Computed values

monoclinic MgHgZnCdS4 (space group Cm, #8) / PET-OMat-S (machine-learned potential) / atomic volume 23.9 Å3/atom
ZrCoGa2 (space group Cmcm) / DFT-PBEsol / Debye temperature derived from elastic moduli 412.2 K